Computed values

At the rev-vdW-DF2 level, adsorbed Cl2 on clean CoSi2(111) with a Si–Co–Si triple layer as the outermost layer (coverage 0.91 per nm², reacted: split into 2 × Cl (on Co and Si), 1 Cl-Cl bond opened) shows a shortest bond from adsorbate Cl to surface Si of 2.18 Å.
At the harmonic transition-state theory on RPBE//rev-vdW-DF2 level, the reaction cyclo[CH(SiH2)CHCHCHCH]* → (Cp)* + SiH2* on Ni/Si-terminated NiSi(010) (axes b < a < c) shows a log10 of the forward rate constant in s⁻¹ (200 °C) of 7.2, a log10 of the forward rate constant in s⁻¹ (300 °C) of 8.3, a log10 of the forward rate constant in s⁻¹ (400 °C) of 9.1 and a log10 of the backward rate constant in s⁻¹ (300 °C, per site at unit coverages) of 4.1.
According to r2SCAN, the Ga–Ga complex (GaSi–GaSi) in diamond cubic Si (space group Fd-3m) (in its lowest form at each charge) (remark: the pair may not be bound) has a transition level above valence band (-1/-2) of 0.68 eV, a pressure coefficient of the transition level's height above the valence band (-1/-2) of -5 meV/GPa and a pressure coefficient of the transition level's depth below the conduction band (-1/-2) of -13 meV/GPa.
At the r2SCAN on r2SCAN+rVV10 geometries level, an unsupported 2-cation-layer HfO2 (100) slab cleaved from the centrosymmetric orthorhombic Pbcn phase (indexed on a 4.9 × 5.7 × 5.2 Å cell, bare) (remark: not checked against measurements; the film left that phase as it relaxed, and what it became depends on the search) shows an excess energy per surface area (mean of both faces, relative to the crystal) of 1.404 J/m², an energy relative to the bulk monoclinic (P21/c) phase of 1394.6 meV per cation and a magnitude of the difference between its faces' vacuum levels of 0.00 eV.
According to r2SCAN+rVV10, ZrO2 (polar orthorhombic, No. 29) doped with Ca and Ta on 3.12% and 6.25% of the cation sites respectively (stress-free, one quasi-random Zr29Ta2CaO64 cell, uniform polarization reversal with the polar and spacer layers swapping roles) (remark: not checked against measurements) has an energy of the reversed state relative to the start, with the dopants left in place of 0.2 meV per formula unit and a spontaneous polarization (half the charge switched along c) of 53.8 μC/cm².
At the ωB97X-D3(BJ) level, the TS of the protolysis PtCl2(CO)2(g) + HCOOH(g) → Pt(HCOO)Cl(CO)2(g) + HCl(g) (singlet path) shows a H-Cl distance (forming bond) of 1.80 Å and a H-Cl Mayer bond order (forming bond) of 0.30.
According to r2SCAN with HSE06 band edges, an interstitial B atom (B_i) in HfO4Zr (space group P21) (an ordered alloy, with the pure elements as reservoirs) (remark: a lower state may be missing; not checked against measurements) has a formation energy with Fermi level in mid gap of 0.46 eV and a most stable charge with Fermi level in mid gap of 3 e.
At the transition-state theory on optB88-vdW//r2SCAN+rVV10 level, the reaction HfCp(NMe2)3 → C11H22HfN3* + H* (by C-H scission; HfCp(NMe2)3 = (cyclopentadienyl)tris(dimethylamido)hafnium) at a full inhibitor layer of hexafluoroacetylacetone (enol) (bound by Hhfac → C5HO2F6* + ½ H2; 2.0 per nm²) on clean (110) surface of tungsten (1.48 nm² cell, gas at 10 Pa) (remark: not checked against measurements; a product has no bond to the surface, and might desorb; with estimated vibrations) shows a log10 of the reverse rate constant in s⁻¹ (250 °C) of 2.2.
According to transition-state theory on HSE06-D3(BJ)//r2SCAN+rVV10, the reaction N-H* + SiH2(NEt2)2 → N-SiH2(NEt2)* + HNEt2 (SiH2(NEt2)2 = bis(diethylamino)silane) on a-Si3N4 slab terminated by NH2 (4.3 nm⁻²) and NH (4.3 nm⁻²) (2.33 nm² cell, gas at 10 Pa) (remark: r2SCAN+rVV10 missed its lab check on sticking probabilities; its edge-sharing tetrahedra may be unusually reactive; one patch of a glass that a learned potential made; the slab has a lower form) has a Arrhenius activation energy of the reaction from the adsorbed state (250 °C) of 1.25 eV, a log10 of the rate constant of the reaction from the adsorbed state in s⁻¹ (250 °C) of -0.6, a log10 of the reverse rate constant in s⁻¹ (250 °C) of -2.9 and a log10 of the reaction probability per collision (250 °C) of -10.8.
According to PBEsol, the [1-10]-oriented step edge on the (110) face of MoSi2 (C11b structure, unreconstructed, one layer high, from the vicinal (2 2 -1) surface with terraces 15.6 Å wide, lowest-energy edge termination in PBEsol at midway chemical potentials, whose least coordinated atom is Si with 5 neighbours, with 1 more Si atom per period than the crystal and its terraces would have, mean over the Si atoms with 8 neighbours within 3.13 Å) has an outward displacement from the bulk site (normal to the vicinal surface) of -0.01 Å and a mean change in its bond lengths from the bulk of -0.1 %.
At the PBE0-D3(BJ)//ωB97X-D3(BJ) level, the gas-phase ion-pair formation e⁻ + Al(NEtMe)3 → Al(NEtMe)2⁻ + NEtMe⁺ (rearranged) + e⁻ (remark: not checked against measurements) shows a thermochemical threshold energy at 0 K of 7.87 eV.
At the r2SCAN + defect scattering theory level, Mg at the Al position (MgAl) in Al3Ru2 (space group I4/mmm) (the 4e Al site) (remark: not checked against measurements) shows a residual resistivity in the dilute limit (averaged over directions) of 4.27 μΩ cm per at.%, a residual resistivity in the dilute limit (along a) of 2.07 μΩ cm per at.% and a residual resistivity in the dilute limit (along c) of 8.68 μΩ cm per at.%.
At the ωB97M-V//ωB97X-D3(BJ) level, gaseous TiMeF3 (name: trifluoro(methyl)titanium) shows a change in the cation's energy on relaxing from the neutral's geometry of -0.91 eV and a change in the anion's energy on relaxing from the neutral's geometry of -0.75 eV.
At the PBEsol on r2SCAN geometries level, an added lanthanum atom in amorphous SiOₓ at x = 1.5 (charge +1, Fermi level at mid-gap, mean over cells' lowest sites) (remark: not checked against measurements; the glass is a bond-switching model) shows a solution energy (against bulk La) of -0.53 eV and a solution energy (against a free La atom) of -5.27 eV.
According to r2SCAN+rVV10, the reaction BCl3(g) + H* → BCl2* + HCl(g) (exchange with a surface group; the two bonds swap partners) at a surface Ge atom on Ge(001)-(2×1):H (2.56 nm² cell) (remark: not checked against measurements) has an adsorption energy before reaction (negative if bound) of -0.30 eV, a reaction energy (from the separated reactants to the separated products) of 0.51 eV, a reaction energy (from the separated reactants to the adsorbed products, before desorption) of 0.31 eV and a desorption energy of the gaseous product of 0.21 eV.
According to LDA, zinc blende GaN with Zn on 4.17% of the cation sites and Nb on 2.08% of the cation sites (stress-free, one quasi-random Ga45Zn2NbN48 cell) (remark: not checked against measurements) has an energy relative to the wurtzite phase of 20.0 meV per formula unit.
At the ωB97M-V/SMD//B3LYP-D4 with no outer waters level, the aqueous conversion of [FeCl(H2O)5]⁺ (octahedral, quintet) to [FeCl(H2O)4]⁺ (trigonal bipyramidal, quintet) (balanced by liquid water) (remark: not checked against measurements) shows a standard Gibbs energy change at 25 °C of 10.7 kJ/mol.
According to transition-state theory on rev-vdW-DF2//r2SCAN+rVV10, the reaction WCl5 → WCl4* + Cl* on amorphous SiO2 with 4.1 OH per nm² (1.45 nm² cell, gas at 10 Pa) (remark: this method missed its lab check on sticking probabilities; one patch of a glass that a learned potential made; the slab has a lower form; with estimated vibrations) has a log10 of the rate constant of the reaction from the adsorbed state in s⁻¹ (250 °C) of -14.6.
According to r2SCAN+rVV10, initially bare TiN(100), after adsorbing 1.4 Br per nm² (0.71 nm² cell) (remark: from a provisional projection) has a mean Br-Ti ICOHP (added Br bonded to 1 Ti) of -3.40 eV and a mean Br-Ti bond order ICOBI (added Br bonded to 1 Ti) of 0.67.
At the CCSD(T)//ωB97X-D3(BJ) level, WF(OH) → WF + OH (gas phase) (remark: not checked against measurements; a ground state's spin is unsure) shows a bond dissociation energy at 0 K of 5.42 eV.
At the ωB97X-D3(BJ) level, gaseous W(NH2)3⁻ (triplet, anion of: triamidotungsten) shows a zero-point energy of 1.988 eV.
At the r2SCAN with semicore states level, a Ga atom (bonded to 4 O at 1.80 to 1.89 Å) (the lower in coupling of 2 such) in amorphous InGaZnO4 with a low mass density of 4.75 g cm⁻³ (defect-free, quenched sample 8) (remark: such values missed their lab check; a learned potential made the glass) shows a quadrupole coupling C_Q of ⁷¹Ga of 21.5 MHz.
According to transition-state theory on r2SCAN+rVV10, one He atom in amorphous sp²-bonded BN (at one cell's bottleneck, in a ring of 9 B and 9 N atoms, centred 2.19 Å from the nearest atom of the undisturbed glass, closest contact He to N 2.30 Å) (remark: not checked against measurements; the glass is a bond-switching model; uncertain by an order of magnitude or more; a real film may be far more permeable) has a log10 of the permeability in mol/(m s Pa) (that cell's, dilute gas, 25 °C) of -19.2, a log10 of the permeability in mol/(m s Pa) (that cell's, dilute gas, 200 °C) of -16.9 and a log10 of the permeability in mol/(m s Pa) (that cell's, dilute gas, 400 °C) of -15.7.
According to transition-state theory on CCSD(T)//PBE0-D3(BJ), the gas-phase reaction Sn(NMe2)4 + H2O → Sn(NMe2)3(OH) + HNMe2 (remark: not checked against measurements; the reactants first form a complex; the barrier from the reactants' complex may be much higher) has a log10 of the rate per molecule in s⁻¹ under 100 Pa of the co-reactant (200 °C) of 2.2, a log10 of the rate per molecule in s⁻¹ under 100 Pa of the co-reactant (300 °C) of 2.3 and a log10 of the rate per molecule in s⁻¹ under 100 Pa of the co-reactant (400 °C) of 2.4.